{"compound": "TmAcWO6", "space_group": "P312", "system": "Mn on W's site, in the growth that favours it most", "method": "r²SCAN with HSE06 band edges", "formation energy with Fermi level in mid gap [eV]": 1.49}
{"compound": "R-Nb2O5", "system": "point defect Pm_Nb, in the growth regime where the defect forms most readily", "method": "r²SCAN with HSE06 band edges", "remark": "further charges may be stable", "formation energy with Fermi level in mid gap [eV]": 3.97}
{"compound": "beta-Mo2HfO8", "system": "point defect F_O, Wyckoff site 8f, x = 0.09, y = 0.11, z = 0.58, optimal growth conditions for forming this defect", "method": "r²SCAN with HSE06 band edges", "remark": "further charges may be stable", "formation energy with Fermi level in mid gap [eV]": 0.03}
{"compound": "clinopyroxene MgCaSi2O6", "system": "point defect N_O, Wyckoff site 8f, x = 0.15, y = 0.02, z = 0.0, optimal growth conditions for forming this defect", "method": "r²SCAN with HSE06 band edges", "formation energy with Fermi level in mid gap [eV]": 1.07}
{"compound": "In2Cu2TeS3", "space_group": "C2, No. 5", "system": "point defect Mn_Cu, in the growth regime where the defect forms most readily", "method": "r²SCAN with HSE06 band edges", "remark": "further charges may be stable", "formation energy with Fermi level in mid gap [eV]": 0.20}
{"compound": "TiO2-II", "space_group": "Pbcn", "system": "Ta on Ti's site, in the growth that favours it most", "method": "r²SCAN with HSE06 band edges", "remark": "further charges may be stable", "formation energy with Fermi level in mid gap [eV]": -1.29}
{"compound": "Nb3TaLi4O12", "space_group": "R3, No. 146", "system": "point defect Tm_Li, 3a site (0, 0, 0.5), most favorable growth conditions for the defect", "method": "r²SCAN with HSE06 band edges", "remark": "further charges may be stable", "formation energy with Fermi level in mid gap [eV]": -1.69}
{"compound": "PdTiO4", "space_group": "I41md", "system": "Ta on Ti's site, in equilibrium with the phases into which the crystal would decompose", "method": "r²SCAN with HSE06 band edges", "remark": "further charges may be stable", "formation energy with Fermi level in mid gap [eV]": -0.31}
{"compound": "La5Li5Si4N12", "space_group": "P-4b2, No. 117", "system": "point defect P_Si, in the growth regime where the defect forms most readily", "method": "r²SCAN with HSE06 band edges", "formation energy with Fermi level in mid gap [eV]": -0.45}
{"compound": "V8BaO21", "space_group": "P-1, No. 2", "system": "point defect Gd_Ba, in the growth regime where the defect forms most readily", "method": "r²SCAN with HSE06 band edges", "remark": "further charges may be stable", "formation energy with Fermi level in mid gap [eV]": 1.10}
{"compound": "ZnBa3ON2", "space_group": "P4/mmm, No. 123", "system": "point defect N_O, in the growth regime where the defect forms most readily", "method": "r²SCAN with HSE06 band edges", "formation energy with Fermi level in mid gap [eV]": 0.61}
{"compound": "orthorhombic TiBaO3", "system": "point defect Ba_i, in the growth regime where the defect forms most readily", "method": "r²SCAN with HSE06 band edges", "remark": "By its imaginary polar vibration the perfect crystal would distort at 0 K, and these numbers are for the undistorted form", "formation energy with Fermi level in mid gap [eV]": 5.72}
{"compound": "BaCa2Si3O9", "space_group": "P-1", "system": "Co on Ca's site, site 2i at 0.27 0.22 0.49, in the growth that favours it most", "method": "r²SCAN with HSE06 band edges", "formation energy with Fermi level in mid gap [eV]": 0.87}
{"compound": "Zn3BeO4", "space_group": "Pmn21", "system": "Cl on O's site, site 4b at 0.22 0.68 0.6, in the growth that favours it most", "method": "r²SCAN with HSE06 band edges", "remark": "further charges may be stable", "formation energy with Fermi level in mid gap [eV]": 0.17}
{"compound": "Ti5BaO11", "space_group": "P21/c, No. 14", "system": "point defect Al_Ti, Wyckoff site 4e at 0.49, 0.17, 0.07, growth conditions giving the lowest defect formation energy", "method": "r²SCAN with HSE06 band edges", "remark": "further charges may be stable", "formation energy with Fermi level in mid gap [eV]": 0.55}
{"compound": "InYO3", "space_group": "P63cm, No. 185", "system": "point defect In_i, in the growth regime where the defect forms most readily", "method": "r²SCAN with HSE06 band edges", "remark": "further charges may be stable", "formation energy with Fermi level in mid gap [eV]": 1.46}
{"compound": "wurtzite ZnO", "space_group": "P63mc, No. 186", "system": "point defect Re_Zn, in the growth regime where the defect forms most readily", "method": "r²SCAN with HSE06 band edges", "formation energy with Fermi level in mid gap [eV]": 0.70}
{"compound": "MgBaO2", "space_group": "P4/nmm, No. 129", "system": "point defect H_i, in the growth regime where the defect forms most readily", "method": "r²SCAN with HSE06 band edges", "formation energy with Fermi level in mid gap [eV]": 0.79}
{"compound": "Nb2ZnBa3O9", "space_group": "P-3m1, No. 164", "system": "point defect Nb_Zn, in the growth regime where the defect forms most readily", "method": "r²SCAN with HSE06 band edges", "remark": "further charges may be stable", "formation energy with Fermi level in mid gap [eV]": -3.78}
{"compound": "WCaSr2O6", "space_group": "P21/c, No. 14", "system": "point defect Nb_W, in the growth regime where the defect forms most readily", "method": "r²SCAN with HSE06 band edges", "formation energy with Fermi level in mid gap [eV]": 0.14}
{"compound": "fergusonite NbYO4", "space_group": "C2/c, No. 15", "system": "point defect Ti_Nb, in the growth regime where the defect forms most readily", "method": "r²SCAN with HSE06 band edges", "formation energy with Fermi level in mid gap [eV]": 0.02}
{"compound": "ZrK2Ge2O7", "space_group": "C2/c, No. 15", "system": "point defect Zr_Ge, in the growth regime where the defect forms most readily", "method": "r²SCAN with HSE06 band edges", "formation energy with Fermi level in mid gap [eV]": 0.89}
{"compound": "zircon ScVO₄", "system": "samarium at the scandium position, growth conditions most conducive to defect formation", "method": "r²SCAN with HSE06 band edges", "remark": "further charges may be stable", "formation energy with Fermi level in mid gap [eV]": 0.51}
{"compound": "LiInMo3O8", "space_group": "P3m1", "system": "Re on Mo's site, in the growth that favours it most", "method": "r²SCAN with HSE06 band edges", "remark": "further charges may be stable", "formation energy with Fermi level in mid gap [eV]": -0.04}
{"compound": "LaV2O6(IO3)", "space_group": "Pbcm", "system": "V on La's site, in equilibrium with the phases into which the crystal would decompose", "method": "r²SCAN with HSE06 band edges", "formation energy with Fermi level in mid gap [eV]": 2.83}
{"compound": "Bi2SrO6", "space_group": "P-31m, No. 162", "system": "point defect Cl_O, equilibrated with the crystal's decomposition phases", "method": "r²SCAN with HSE06 band edges", "remark": "further charges may be stable", "formation energy with Fermi level in mid gap [eV]": 0.99}
{"compound": "SnSrTeO6", "space_group": "P312, No. 149", "system": "point defect Sb_Sn, in the growth regime where the defect forms most readily", "method": "r²SCAN with HSE06 band edges", "remark": "further charges may be stable", "formation energy with Fermi level in mid gap [eV]": -0.50}
{"compound": "monoclinic AlNbO4", "space_group": "C2/m", "system": "interstitial Nb, in the growth that favours it most", "method": "r²SCAN with HSE06 band edges", "formation energy with Fermi level in mid gap [eV]": 1.20}
{"compound": "Ti3HfO8", "space_group": "P-1, No. 2", "system": "point defect Cr_Hf, in the growth regime where the defect forms most readily", "method": "r²SCAN with HSE06 band edges", "formation energy with Fermi level in mid gap [eV]": 0.75}
{"compound": "orthorhombic perovskite HfCaS3", "system": "point defect Mn_Hf, in the growth regime where the defect forms most readily", "method": "r²SCAN with HSE06 band edges", "remark": "further charges may be stable", "formation energy with Fermi level in mid gap [eV]": 0.61}
{"compound": "pyrochlore Y2Ge2O7", "space_group": "Fd-3m", "system": "Al on Ge's site, in the growth that favours it most", "method": "r²SCAN with HSE06 band edges", "remark": "further charges may be stable", "formation energy with Fermi level in mid gap [eV]": 0.14}
{"compound": "Hg2P2O7·2H2O", "space_group": "P-1", "system": "Mg on Hg's site, site 2i at 0.19 0.23 0.02, in equilibrium with the phases into which the crystal would decompose", "method": "r²SCAN with HSE06 band edges", "formation energy with Fermi level in mid gap [eV]": 0.68}